Simulation summary

crystal  space group  case  method  remark  result
amorphous In-Ga oxide (In:Ga = 1:2)  -  Ga atom (bonded to 5 O at 1.83 to 1.99 Å), defect-free, quenched sample 4  r2SCAN  such values missed their lab check; a learned potential made the glass  NQCC C_Q for Ga-71 -18.0 MHz; asymmetry parameter of the nuclear quadrupole interaction 0.61
amorphous In-Ga-O with In:Ga = 3:1  -  O atom (neighbours Ga at 1.78 Å (which has 3 O), In at 2.07 Å (6 O), In at 2.22 Å (6 O); H at 2.26 Å; 1.92 Å from the defect) at an O vacancy with one H 3.9 Å away (charge 0; as H on metal; the missing O was bonded to 1 In and 2 Ga; the metals nearest to the vacant site are Ga at 1.4 Å, In at 2.2 Å, In at 2.5 Å, In at 2.6 Å and In at 3.6 Å)  r2SCAN  not checked against measurements; a learned potential made the glass; this form is never the stable one in HSE06  Fermi contact coupling A_iso of ¹⁷O -31.2 MHz; principal ¹⁷O hyperfine coupling constant of smallest magnitude -11.6 MHz; ¹⁷O hyperfine coupling A_yy (intermediate-magnitude principal value) -12.6 MHz; ¹⁷O HFC tensor principal value of greatest magnitude -69.3 MHz
β-Ga₂O₃  -  vacancy-H pair (V_Ga–Hᵢ), on the Ga site with 4 O neighbours at a mean 1.84 Å, net spin 1 μB at charge -1 and 0 μB at charge -2, in a metastable form at charge -2  HSE06  the host also self-traps holes; such energies were too low in their lab check  vertical emission energy for radiative hole capture at charge state -2 0.99 eV; optical ionization energy (vertical) for hole detrapping from charge -1 3.53 eV
Al(CH3)2 adsorbed on Al-terminated θ-CuAl2(001) precovered with 1.1 iPr-amd per nm²  -  1.83 nm² cell, iPr-amd: N,N'-diisopropylacetamidinate  optB88-vdW//rev-vdW-DF2  the same calculation in rev-vdW-DF2 missed its lab check on clean surfaces  formation energy with Al(s), CH₄(g) and H₂(g) as reference states 0.59 eV
amorphous In-Ga-Zn-O (In:Ga:Zn = 2:1:2)  -  metal with a share of the trapped electrons at interstitial H (charge -1; with two electrons trapped on metals)  LAK on r2SCAN geometries  such values missed their lab check; a learned potential made the glass; some sites may ionize in a larger cell; most sites include a lasting rearrangement of the glass; most sites are probably less stable than at charge +1  site-averaged magnitude of the ⁷¹Ga NMR quadrupolar coupling C_Q (4 such Ga sites) 16.0 MHz; minimum magnitude of C_Q(⁷¹Ga) over 4 such Ga sites 8.6 MHz; max abs(C_Q) of ⁷¹Ga for 4 sites with Ga as that atom 22.1 MHz; std. dev. (1σ) of abs(C_Q) for ⁷¹Ga over 4 sites where the atom is Ga 6.6 MHz
borophosphosilicate glass with three B and two P to 14 Si (modelled as Si28B6P4O75)  -  reaction P=O + HCl → P(Cl)-OH of one molecule with one P=O bond, at one 1.45 Å bond picked for a low transition state, with the attacked P bonded to 4 O, and the double bond's O to 1 P  PBE0-D3(BJ) on r2SCAN+rVV10 geometries  barely checked against measurements; the glass is a bond-switching model; probably about 0.2 eV too low, to judge by coupled cluster on molecules; the highest of 2 saddles  E_TS (vs. free gas + empty glass) 0.61 eV; transition-state energy above the molecule's lowest state beside the bond 1.09 eV
amorphous In-Ga-Zn-O (In:Ga:Zn = 3:1:1)  -  O atom (bonded to 2 In, 1 Ga and 1 Zn at 1.99 to 2.34 Å), defect-free, quenched sample 5  HSE06 on r2SCAN geometries  such values missed their lab check; a learned potential made the glass  NQCC C_Q for ¹⁷O -2.15 MHz
pristine GaN (10-10) facet  -  C atom (in C6H16NSi; bonded to 3 H and C; C-C 1.53 Å) of reacted SiH3(NiPr2) (split into C6H16NSi (on Ga and N) and H (on Ga)), coverage 1.01 per nm²  r2SCAN+rVV10  other products may be lower  C-H bond distance 1.09 Å; vertical position with respect to the top non-H surface atom prior to adsorption 2.7 Å
amorphous Ga-Zn oxide (Ga:Zn = 2:1)  -  Ga atom (bonded to 4 O; to 5 O without the defect; 3.47 Å from the defect) at interstitial H (charge +1; as a hydroxyl; nearest metals Zn at 2.4 Å, Zn at 2.5 Å, Ga at 2.6 Å, Zn at 2.7 Å and Ga at 3.0 Å)  HSE06 on r2SCAN geometries  such values missed their lab check; a learned potential made the glass; includes a lasting rearrangement of the glass  NQCC C_Q for Ga-71 -8.4 MHz
fully strained Si₀.₅Ge₀.₅ on Si(001)  -  Ge atom (bonded to 3 Si at 2.40 to 2.67 Å and 1 Ge at 2.52 Å; 2.1 Å from the defect's centre; 6.0 Å into the Si0.5Ge0.5 from the interface) at a Ge vacancy (charge -2; 4.9 Å into the Si0.5Ge0.5 from the interface) in a stack  HSE06 ΔSCF  atoms' shifts narrowly missed their lab check; one small model of the interface  Ge 2p XPS peak shift towards higher binding energy from the mean peak position inside defect-free Si₀.₅Ge₀.₅ -0.91 eV
the reaction Ni(tmeda)Cl2* → Ni(CH3N(CH2)CH2CH2N(CH3)CH3)Cl2* + H* on Al/Ni-terminated NiAl(110) precovered with 3.0 CH3CH(CH2)CH3 per nm²  -  1.64 nm² cell, tmeda: tetramethylethylenediamine  harmonic transition-state theory on rev-vdW-DF2  this method missed its lab check on clean surfaces' barriers; the barrier may be far too high, as the path may not begin at the reactant's lowest pose; the barrier may be too low, as DFT didn't follow the whole path; may be too fast, as any rise to the separated fragments isn't counted  log10 of the rate constant of the forward reaction in s⁻¹ at 200 °C -5.8; log10 of the rate constant of the forward reaction in s⁻¹ at 300 °C -2.8; log10 of the rate constant of the forward reaction in s⁻¹ at 400 °C -0.6; log10(reaction probability per collision from the gas) at 300 °C, site blocking by the layer ignored -9.2
monoclinic HfO₂  P2₁/c, monoclinic  In-vacancy pair (In_Hf–V_O), in its lowest form at each charge  HSEsol  not checked against measurements  trap level E_t − E_v (−/+) 3.54 eV; pressure coefficient of the (+1/-1) charge transition level with respect to the valence band edge 2 meV/GPa; pressure coefficient of E_C − ε(+1/-1) 9 meV/GPa
clean (110) surface of tungsten  -  band of the skeletal bend at CH bonded to two C and two W (mixed with the skeletal bend at C bonded to two C, N and two W; one mode per cell) at the reacting site after the step aniline → NHPh* + H* (aniline dissociates at a bond to H), 1.1 nm² cell  r2SCAN+rVV10  such values missed their lab check in r2SCAN+rVV10; the product may have lower forms  ω_harm 559 cm⁻¹; harmonic frequency of the deuterated isotopologue (D replacing H) 537 cm⁻¹
hydroxylated alpha-Al₂O₃ (0001) surface with 15.3 bridging OH groups per square nanometre  -  reaction O-H* + Si2Cl6 → O-Si(SiCl3)Cl2* + HCl (first ligand exchange; SiCl3 = trichlorosilyl), 1.37 nm² cell  RPBE//r2SCAN+rVV10  r2SCAN+rVV10 missed its lab check on barriers  apparent barrier referenced to separated reactants 1.49 eV
Ga₇AlAs₈  F-43m, cubic  Ru interstitial (Ruᵢ), an ordered alloy  HSE06  -  closest ruthenium–gallium distance, charge state +2 2.58 Å; closest ruthenium–aluminum distance, charge state +1 2.56 Å
gaseous BaO  -  name: barium monoxide  binary-encounter-Bethe (BEB) theory on G0W0 levels//ωB97X-D3(BJ)  not checked against measurements; too low, as an outer core shell is left out  total ionisation cross section σ_ion for 8 eV electrons 1.76 Å²; total ionisation cross section σ_ion for 10 eV electrons 3.42 Å²; total ionisation cross section σ_ion for 12 eV electrons 4.76 Å²; total ionisation cross section σ_ion for 15 eV electrons 6.28 Å²; total ionisation cross section σ_ion for 20 eV electrons 7.92 Å²; total ionisation cross section σ_ion for 30 eV electrons 9.58 Å²